First-principles data

Compound, Symmetry, System, Theory, Remark, Result
Sr₃WN₄, No. 31, "Wᵢ defect, in the growth regime where the defect forms most readily", r2SCAN with HSE06 band edges, further charges may be stable, E_form at the VBM (q = -2) 13.46 eV
Ba₃Sb₂S₇, No. 15, Hᵢ defect, HSE06, -, (+/-) level relative to the valence band maximum 1.36 eV; (+/-) level's depth below the conduction band minimum 1.43 eV
PtSi₃P₂(014) surface, No. 1, "terminated by Si₀.₅P₀.₅ (out of PtSi₃P₂), with PtSi₃P₂ beneath, from the bulk band edges", HSE06, -, ionization energy 5.71 eV
β-silicon nitride, No. 176, B_{Si}-Oᵢ associate, PBE0, B_Si–O_i(0) can rearrange into a lower defect; B_Si–O_i can rearrange into a lower defect, (0/-) level relative to the valence band maximum 1.65 eV
beta-aluminum fluoride, -, "Si_{Al} defect, on the 8d position, fractional coordinates 0.25, 0.25, 0", r2SCAN with HSE06 band edges, -, "spectral width of the emission at T = 300 K (h⁺ capture, initial q = -1) 1.06 eV"
RbLiHfS₃, No. 63, Al_{Hf} defect, HSE06, -, (+/-) level relative to the valence band maximum 0.75 eV; (+/-) level's depth below the conduction band minimum 1.76 eV
TeSe, No. 1, "O_{Se} defect, 1a (0.5, 0.22, 0.17)", r2SCAN+rVV10 with HSE06 band edges, further charges may be stable, (0/2-) level relative to the valence band maximum 0.69 eV; (0/2-) level's depth below the conduction band minimum 0.32 eV
Ta3TeBr7, Cm, -, r2SCAN+rVV10, -, bulk interlayer spacing 6.73 Å; minimum interlayer atom–atom distance 3.68 Å